| Formula | System | Method | Remark | Bond length Ir-O [Å] | Shortest bond length Ir-Ir [Å] | Longest bond length Ir-Ir [Å] | Bond length Ir-C (to the adsorbate) [Å] |
|---|---|---|---|---|---|---|---|
| Ir(111), with a quarter layer of O in fcc hollows (2×2) | surface Ir atom (bonded to O and 9 Ir, and to C of the adsorbate; 1.0 Å below the adsorbate-free surface's top heavy atom) beside intact adsorbed CoCp(CO)2, coverage 0.98 per nm² | r2SCAN+rVV10 | at best metastable, as a reacted form is lower; a bond of the surface opens | 2.06 | 2.66 | 2.97 | 2.01 |